First-principles data

crystal  symmetry  theory  average volume per atom [A^3/atom]
ordered Zr0.5Ti0.5C  P-3m1, trigonal  PET-OMat-S (machine-learned potential)  12
Hf3Sn  Pm-3n, cubic  OFR2  21